Computed values

According to MS2, Ta3Nb2VN3 in Cm has a DOS within ~0.4 eV of EF of 0.442 states/eV per atom.
At the vdW-DF-cx level, the point defect Co_Fe (next to 4 Al, 6 Fe and 4 Si) in Fe3AlSi2 (iron aluminum silicide) in P4/mmm, No. 123 (site fraction 1/12) shows a DOS within ~0.4 eV of EF of 0.509 states/eV per atom.
At the hybrid DFT (HSE06) level, the point defect Sc_Ta in TaW3 intermetallic in P4/mmm, No. 123 (site fraction 1/8) shows a DOS within ~0.4 eV of EF of 0.394 states/eV per atom.
According to DFT (r2SCAN), Mg substituting for Ti in HfTiIr2Co2Zn2 in P-4m2 (1 in 4) has a DOS within ~0.4 eV of EF of 0.311 states/eV per atom.
At the SOGGA level, the point defect Au_Cu in Ag3Cu2 intermetallic in I4/mmm, No. 139 (site fraction 1/10) (remark: doubtful) shows a DOS within ~0.4 eV of EF of 0.257 states/eV per atom.
According to DFT (LDA), the neutral point defect Vac_O in Ir2InO6 (iridium indium oxide) in P-31m, No. 162 (27-site supercell) has a DOS within ~0.4 eV of EF of 0.615 states/eV per atom, a M_tot per cell of 0.001 μB and a highest spin magnetic moment among all atomic sites of 0.001 μB.
According to hybrid DFT (HSE06), the point defect Sn_In in Mg7In intermetallic in Fm-3m, No. 225 (site fraction 1/8) has a DOS within ~0.4 eV of EF of 0.364 states/eV per atom.
At the r2SCAN+D3(BJ) level, TiMoS3Se in R3m, No. 160 shows a DOS within ~0.4 eV of EF of 0.318 states/eV per atom.
According to BLYP, Ti2WCo intermetallic in Cmmm, No. 65 has a DOS within ~0.4 eV of EF of 0.933 states/eV per atom and a highest spin magnetic moment among all atomic sites of 0.042 μB.
At the DFT (r2SCAN) level, a neutral N vacancy in NbMoN2 in P-6m2 (36-atom cell) shows a DOS within ~0.4 eV of EF of 0.358 states/eV per atom.
According to r2SCAN+rVV10, Pb substituting for Pt (next to 4 Mn, 6 Ni and 2 Pt) in MnFePt2Ni4 in Pmm2 (1 in 8) has a DOS within ~0.4 eV of EF of 0.483 states/eV per atom, a spin polarization near the Fermi level of -37.42 % and a highest spin magnetic moment among all atomic sites of 3.921 μB.
According to vdW-DF-cx, TaIr2 intermetallic in I4_1/amd, No. 141 has a DOS within ~0.4 eV of EF of 0.513 states/eV per atom.
According to r2SCAN+SOC, the neutral point defect Vac_Pd (site 2 of 5) in ZrPd14In intermetallic in P4/mmm, No. 123 (32-site supercell) has a DOS within ~0.4 eV of EF of 0.958 states/eV per atom.
At the hybrid DFT (HSE06) level, ordered W0.125Mo0.875 in P4/mmm, No. 123 shows a DOS within ~0.4 eV of EF of 0.450 states/eV per atom.
At the r2SCAN+SOC level, Nb14WZn intermetallic in P4/mmm, No. 123 shows a DOS within ~0.4 eV of EF of 1.032 states/eV per atom.
At the hybrid DFT (HSE06) level, the point defect Mg_V in VIr3 intermetallic in Pm-3m, No. 221 (Mg doping level: 12.5%) shows a DOS within ~0.4 eV of EF of 0.372 states/eV per atom.
At the DFT-PBEsol level, the point defect Al_Zn (next to 4 Au and 4 Rh) in Rh3AuZn4 intermetallic in Pmmm, No. 47 (site fraction 1/16) shows a DOS within ~0.4 eV of EF of 0.321 states/eV per atom.
At the DFT-PBEsol level, a neutral vanadium-on-Mn antisite defect in V6MnIn intermetallic in Pm-3, No. 200 (32-site supercell) shows a DOS within ~0.4 eV of EF of 1.024 states/eV per atom.
At the r2SCAN+D3(BJ) level, the point defect P_S (next to 1 Mo and 2 Re) in NbMo2ReS8 (niobium molybdenum rhenium sulfide) in Pmm2, No. 25 (site fraction 1/16) shows a DOS within ~0.4 eV of EF of 0.276 states/eV per atom.
At the r2SCAN+SOC level, the point defect Mo_Hf in Hf6Zr2N (hafnium zirconium nitride) in Fm-3m, No. 225 (site fraction 1/24) shows a DOS within ~0.4 eV of EF of 1.013 states/eV per atom.
According to OFR2, NbB2 (niobium boride) in P-3m1, No. 164 has a DOS within ~0.4 eV of EF of 0.349 states/eV per atom.
According to SOGGA, the point defect Ru_Fe in Fe2CoPt3Ni2 intermetallic in Pmmm, No. 47 (site fraction 1/8) has a DOS within ~0.4 eV of EF of 0.914 states/eV per atom, a spin polarization near the Fermi level of -37.95 %, a M_tot per cell of 39.98 μB and a highest spin magnetic moment among all atomic sites of 3.085 μB.
At the hybrid DFT (HSE06) level, CaLa2InO in P4/mmm shows a DOS within ~0.4 eV of EF of 0.418 states/eV per atom.
According to DFT (LDA), the neutral point defect Cr_Hf in HfCrAl6 intermetallic in P4/mmm, No. 123 (32-site supercell) has a DOS within ~0.4 eV of EF of 0.492 states/eV per atom, a spin polarization near the Fermi level of 10.23 %, a M_tot per cell of 5.536 μB and a highest spin magnetic moment among all atomic sites of 1.667 μB.
At the DFT (r2SCAN) level, the point defect Lu_Hf (8-fold site) in Hf5Si3 (hafnium silicide) in P6_3/mcm, No. 193 (site fraction 1/20) shows a DOS within ~0.4 eV of EF of 0.454 states/eV per atom.
At the DFT-PBEsol level, the neutral point defect N_i in NbRhCo4 intermetallic in F-43m, No. 216 (24-site supercell) shows a DOS within ~0.4 eV of EF of 1.309 states/eV per atom, a spin polarization near the Fermi level of -43.54 %, a M_tot per cell of 19.24 μB and a highest spin magnetic moment among all atomic sites of 1.375 μB.
According to HSE12s, the neutral point defect Vac_In in PdAu2In intermetallic in I-4m2, No. 119 (32-site supercell) has a DOS within ~0.4 eV of EF of 0.277 states/eV per atom.
At the PBEsol+SOC level, a sheet of ordered Sn0.5Ge0.5Se2 shows a DOS within ~0.4 eV of EF of 0.234 states/eV per atom.
According to DFT (LDA), the point defect Ga_Hf in rock-salt HfN (site fraction 1/16) has a DOS within ~0.4 eV of EF of 0.302 states/eV per atom.
At the DFT (r2SCAN) level, the point defect Ir_Rh in HfRhNi2 intermetallic in P4/mmm, No. 123 (site fraction 1/8) shows a DOS within ~0.4 eV of EF of 0.538 states/eV per atom, a spin polarization near the Fermi level of -47.71 %, a M_tot per cell of 5.26 μB and a highest spin magnetic moment among all atomic sites of 0.352 μB.
According to DFT (r2SCAN), the neutral point defect Vac_Ni in RuPtNiAl3 intermetallic in P4mm, No. 99 (24-site supercell) has a DOS within ~0.4 eV of EF of 0.310 states/eV per atom.
At the MS-B86bl level, FeAl3Si2 (iron aluminum silicide) in Pbcn, No. 60 shows a DOS within ~0.4 eV of EF of 0.263 states/eV per atom.